| compound | system | theory | remark | BDE at 0 K [eV] |
|---|---|---|---|---|
| gas-phase dissociation GeH2(NMe2)2 → GeH(NMe2)2 + H | - | ωB97M-V//ωB97X-D3(BJ) | not checked against measurements | 3.40 |
| gas-phase dissociation CF3CH=CF2 → CF2=CH + CF3 | parent molecule: 1,1,3,3,3-pentafluoropropene | PBE0-D3(BJ)//ωB97X-D3(BJ) | not checked against measurements | 4.61 |
| scission of the bond to F in gaseous CHF=CH yielding C₂H₂ | parent molecule: 2-fluorovinyl radical | r2SCAN-D4//ωB97X-D3(BJ) | not checked against measurements | 2.30 |
| gas-phase dissociation Mg(OH)(OEt) → Mg(OH) + OEt | - | r2SCAN-D4//ωB97X-D3(BJ) | not checked against measurements; a structure keeps a stray imaginary mode | 3.74 |
| the gas-phase dissociation CHClI → CHI + Cl | - | r2SCAN-D4//ωB97X-D3(BJ) | not checked against measurements; a ground state's spin is unsure | 3.99 |
| gas-phase dissociation ZnHEt → ZnEt + H | - | CCSD(T)//ωB97X-D3(BJ) | not checked against measurements | 3.34 |
| reaction AuCl(g) → Au(g) + Cl(g) | - | ωB97M-V//ωB97X-D3(BJ) | not checked against measurements | 2.96 |
| reaction MoOCl₂(g) → MoCl₂(g) + O(g) | - | CCSD(T)//ωB97X-D3(BJ) | not checked against measurements; some of this molecule's thresholds have a large triples correction | 6.79 |